Calculated properties

Calculations on an O atom (bonded to 2 In and 1 Zn; 2.98 Å from the defect) at an O vacancy (charge +2; the missing O was bonded to 1 In and 2 Ga; nearest metals Ga at 1.9 Å, Ga at 2.0 Å, In at 2.4 Å, Ga at 3.3 Å and Ga at 3.5 Å) in low-density amorphous InGaZnO₄ (4.75 g/cm³) with r2SCAN meta-GGA (remark: not checked against measurements; a learned potential made the glass; without the cell's charged background, about 0.2 eV higher per unit of positive charge; with the core hole its sign may differ) yield an O 1s BE shift (initial state only) vs. mean O BE of the defect-free film of 0.12 eV and an initial-state chemical shift of the O 1s XPS binding energy from the same atom's defect-free value of 0.42 eV.